Computed values

When BaAu2P2 in I4/mmm is calculated with PBEsol, the volumetric mass density is 9.655 g cm⁻³, the average nearest-neighbor distance ⟨d_NN⟩ is 2.633 Å, the length of lattice vector a is 4.546 Å, the unit cell dimension c is 9.873 Å and the Au-site bond length averaged over the 4 nearest neighbours is 2.636 Å. We ran r2SCAN on KAlTe2 in I-42d and found that its volumetric mass density is 3.668 g cm⁻³, its average nearest-neighbor distance ⟨d_NN⟩ is 2.843 Å, its length of lattice vector a is 7.851 Å, its unit cell dimension c is 9.438 Å and its Te-site bond length averaged over the 2 nearest neighbours is 2.625 Å. We ran r2SCAN on SrP in C2/m and found that its volumetric mass density is 3.138 g cm⁻³, its average nearest-neighbor distance ⟨d_NN⟩ is 2.739 Å, its length of lattice vector a is 15.34 Å, its lattice parameter b is 4.488 Å, its unit cell dimension c is 7.456 Å and its conventional unit-cell parameter β is 102.1 °. When TiIr7 in Fm-3m (-1% biaxial strain in the (001) plane) is calculated with r2SCAN, the volumetric mass density is 20.58 g cm⁻³, the average nearest-neighbor distance ⟨d_NN⟩ is 2.693 Å, the distance from iridium to the closest atom in its first coordination shell is 2.693 Å, the d_max from Ir to its first coordination shell is 2.717 Å and the out-of-plane strain normal to (001) is 0.808 %. We ran r2SCAN on TaNb2W2Ru in Cmmm and found that its volumetric mass density is 14.07 g cm⁻³, its average nearest-neighbor distance ⟨d_NN⟩ is 2.733 Å, its length of lattice vector a is 3.208 Å, its lattice parameter b is 4.585 Å, its unit cell dimension c is 13.40 Å and its Ru-site bond length averaged over the 8 nearest neighbours is 2.741 Å. We ran rVV10 on PN2Br5 in P1 and found that its volumetric mass density is 3.179 g cm⁻³, its average nearest-neighbor distance ⟨d_NN⟩ is 2.038 Å, its length of lattice vector a is 5.770 Å, its lattice parameter b is 5.921 Å, its unit cell dimension c is 7.514 Å and its Br-site bond distance averaged over the first neighbor shell is 2.374 Å. We ran r2SCAN+D3(BJ) on GeSnS2Se2 in Cm and found that its volumetric mass density is 4.969 g cm⁻³, its average nearest-neighbor distance ⟨d_NN⟩ is 2.497 Å, its length of lattice vector a is 13.64 Å, its lattice parameter b is 3.631 Å, its unit cell dimension c is 6.280 Å and its conventional unit-cell parameter β is 117.3 °. In the lab, unstrained CdTe (sphalerite, F-43m) shows a density of 5.8569 g/cm³ (298 K, X-ray density). We ran r2SCAN on cadmium telluride (CdTe) (+3% uniaxial strain along [001]) and found that its volumetric mass density is 5.620 g cm⁻³, its average nearest-neighbor distance ⟨d_NN⟩ is 2.846 Å, its distance from tellurium to the closest atom in its first coordination shell is 2.846 Å, its d_max from Te to its first coordination shell is 2.846 Å and its mean ε_trans is -1.187 %. When Zr3FeRh2 in P4/mmm is calculated with r2SCAN, the volumetric mass density is 8.562 g cm⁻³, the average nearest-neighbor distance ⟨d_NN⟩ is 2.793 Å, the length of lattice vector a is 3.263 Å, the unit cell dimension c is 9.752 Å and the Zr-site bond length averaged over the 14 nearest neighbours is 3.010 Å. When Mg4HgSeTe4 in I-4 is calculated with HSE06, the volumetric mass density is 4.546 g cm⁻³, the average nearest-neighbor distance ⟨d_NN⟩ is 2.700 Å, the length of lattice vector a is 10.08 Å, the unit cell dimension c is 6.382 Å and the Mg-site bond length averaged over the 4 nearest neighbours is 2.746 Å. We ran r2SCAN on CaCu2GaAl in I-4m2 and found that its volumetric mass density is 4.998 g cm⁻³, its average nearest-neighbor distance ⟨d_NN⟩ is 2.599 Å, its length of lattice vector a is 4.079 Å, its unit cell dimension c is 10.54 Å and its Cu-site bond length averaged over the 5 nearest neighbours is 2.473 Å. We ran r2SCAN on LaYGaSi in F-43m and found that its volumetric mass density is 5.573 g cm⁻³, its average nearest-neighbor distance ⟨d_NN⟩ is 3.159 Å, its length of lattice vector a is 7.294 Å and its Si-site bond length averaged over the 8 nearest neighbours is 3.159 Å. As measured, unstrained MgAl2O4 (Fd-3m) has a density of 3.58 g/cm³ (293 K). When MgAl2O4 spinel in Fd-3m (-0.8% uniaxial strain along [110]) is calculated with r2SCAN, the volumetric mass density is 3.599 g cm⁻³, the average nearest-neighbor distance ⟨d_NN⟩ is 1.915 Å, the distance from aluminum to the closest atom in its first coordination shell is 1.910 Å, the d_max from Al to its first coordination shell is 1.920 Å and the mean ε_trans is 0.209 %. We ran r2SCAN on NbMoN in P31m and found that its volumetric mass density is 8.743 g cm⁻³, its average nearest-neighbor distance ⟨d_NN⟩ is 2.093 Å, its length of lattice vector a is 5.204 Å, its unit cell dimension c is 4.928 Å and its Mo-site bond length averaged over the 3 nearest neighbours is 2.090 Å. We ran r2SCAN on KSrIrH6 in F-43m and found that its volumetric mass density is 4.655 g cm⁻³, its average nearest-neighbor distance ⟨d_NN⟩ is 1.914 Å, its length of lattice vector a is 7.740 Å and its K-site bond length averaged over the 12 nearest neighbours is 2.749 Å. When Cu2SOH2 in Pmn21 is calculated with PBEsol, the volumetric mass density is 3.768 g cm⁻³, the average nearest-neighbor distance ⟨d_NN⟩ is 1.411 Å, the length of lattice vector a is 5.324 Å and the Cu-site bond length averaged over the 2 nearest neighbours is 1.986 Å. When Cu2HgGeTeSSe2 in P1 is calculated with PBEsol, the volumetric mass density is 6.449 g cm⁻³, the average nearest-neighbor distance ⟨d_NN⟩ is 2.376 Å, the length of lattice vector a is 5.767 Å, the lattice parameter b is 5.777 Å, the unit cell dimension c is 6.848 Å and the Cu-site bond length averaged over the 4 nearest neighbours is 2.399 Å. We ran HSE06 on Tl2FBr in R-3m and found that its volumetric mass density is 7.204 g cm⁻³, its average nearest-neighbor distance ⟨d_NN⟩ is 2.990 Å, its length of lattice vector a is 4.340 Å, its unit cell dimension c is 21.52 Å and its Tl-site bond length averaged over the 3 nearest neighbours is 2.884 Å. When HfTiMnRu in P4mm is calculated with r2SCAN, the volumetric mass density is 10.45 g cm⁻³, the average nearest-neighbor distance ⟨d_NN⟩ is 2.674 Å, the length of lattice vector a is 3.115 Å, the unit cell dimension c is 6.261 Å and the Ru-site bond length averaged over the 14 nearest neighbours is 2.889 Å. When BaSrSb in P4/nmm is calculated with PBEsol, the volumetric mass density is 4.972 g cm⁻³, the average nearest-neighbor distance ⟨d_NN⟩ is 3.442 Å, the length of lattice vector a is 5.043 Å, the unit cell dimension c is 9.106 Å and the Sr-site bond length averaged over the 8 nearest neighbours is 3.489 Å. When GePtS3Se in C2/m is calculated with r2SCAN, the volumetric mass density is 5.907 g cm⁻³, the average nearest-neighbor distance ⟨d_NN⟩ is 2.409 Å, the length of lattice vector a is 11.95 Å, the lattice parameter b is 7.241 Å, the unit cell dimension c is 6.912 Å and the conventional unit-cell parameter β is 123.6 °. When ScInGaAl3P6 in P3 is calculated with r2SCAN, the volumetric mass density is 3.088 g cm⁻³, the average nearest-neighbor distance ⟨d_NN⟩ is 2.394 Å, the length of lattice vector a is 6.876 Å, the unit cell dimension c is 6.517 Å, the average distance between In and its 4 nearest neighbours is 2.532 Å and the average distance between Sc and its 4 nearest neighbours is 2.540 Å. When Sc2HfN3 in P-3m1 is calculated with r2SCAN, the volumetric mass density is 7.515 g cm⁻³, the average nearest-neighbor distance ⟨d_NN⟩ is 2.236 Å, the length of lattice vector a is 3.185 Å, the unit cell dimension c is 7.808 Å and the Sc-site bond length averaged over the 6 nearest neighbours is 2.262 Å. We ran r2SCAN on VTiSiC3 in P3m1 and found that its volumetric mass density is 3.893 g cm⁻³, its average nearest-neighbor distance ⟨d_NN⟩ is 1.924 Å, its length of lattice vector a is 3.162 Å, its unit cell dimension c is 8.027 Å and its V-site bond length averaged over the 4 nearest neighbours is 1.946 Å.